{"formula": "chalcopyrite MgSiP2", "sg": "I-42d", "xc": "LDA", "total magnetic moment per atom [Bohr magnetons per atom]": 0.00}
{"formula": "orthorhombic CH4O2N2", "sg": "P2_12_12_1", "xc": "r2SCAN+D4", "total magnetic moment per atom [Bohr magnetons per atom]": 0.00}
{"formula": "orthorhombic yttrium iridium silicide YIrSi", "sg": "Pnma", "xc": "r2SCAN", "total magnetic moment per atom [Bohr magnetons per atom]": 0.00}
{"formula": "tetragonal strontium chromium oxide SrCr2O7", "sg": "P4_2/nmc", "xc": "r2SCAN+U", "total magnetic moment per atom [Bohr magnetons per atom]": 0.00}
{"formula": "monoclinic yttrium nickel carbide Y4Ni3C5", "sg": "C2/m", "xc": "r2SCAN", "total magnetic moment per atom [Bohr magnetons per atom]": 0.00}
{"formula": "SrLaNiRuO6", "sg": "Pc", "xc": "r2SCAN", "total magnetic moment per atom [Bohr magnetons per atom]": 0.00}
{"formula": "MgSiO3", "sg": "Pbcn", "xc": "r2SCAN", "total magnetic moment per atom [Bohr magnetons per atom]": 0.00}
{"formula": "CaLaFeMoO6", "sg": "Pc", "xc": "r2SCAN+U", "total magnetic moment per atom [Bohr magnetons per atom]": 0.30}
{"formula": "VFeCo4Ga2", "sg": "R-3m", "xc": "r2SCAN", "remark": "the magnetic order is undecided", "total magnetic moment per atom [Bohr magnetons per atom]": 0.00}
{"formula": "Mg3MnTe4", "sg": "Pmn21", "xc": "r2SCAN", "total magnetic moment per atom [Bohr magnetons per atom]": 0.00}
{"formula": "monoclinic barium calcium iron oxide BaCaFe4O7", "sg": "Cc", "xc": "r2SCAN+U", "total magnetic moment per atom [Bohr magnetons per atom]": 0.00}
{"formula": "Cs2Ca2TeO6", "sg": "C2/m", "xc": "r2SCAN", "total magnetic moment per atom [Bohr magnetons per atom]": 0.00}